Calculated properties

AM05+SOC gives CdLaHg4 [P4/mmm] (cell parameters taken from Mg4LaCd) a near-Fermi-level density of states (DOS, window half-width ≈ 0.2 eV) of 0.483 states/eV per atom.